Simulation summary

When the TaMoN/β-Ga2O3(001) interface is calculated with r2SCAN, the interface energy is -1.76 J/m².

We ran r2SCAN with HSE06 band edges on Ni on GaN(10-10) (remark: this method failed its lab check) and found that its electron barrier is 1.30 eV and its hole barrier is 1.85 eV. Experimentally, Ni on GaN has a Schottky barrier for electrons of 0.8 eV (298 K, Ni/Au contact, average over all diodes, ideality factor 1.06, forward I-V) and a Schottky barrier for holes of 2.4 eV (chemically cleaned, air-exposed surface, I-V).

When Im-3m Fe(110) on Fm-3m BaF2(110) is calculated with r2SCAN+rVV10 with HSE06 band edges (remark: this method failed a lab check: a barrier's change between two metals on one substrate), the electron barrier is 2.50 eV and the hole barrier is 6.33 eV.

We ran r2SCAN+rVV10 with HSE06 band edges on LiTl(110)/RuGe(110) (remark: this method failed a lab check: a barrier's change between two metals on one substrate) and found that its electron barrier is 0.37 eV and its hole barrier is 0.18 eV.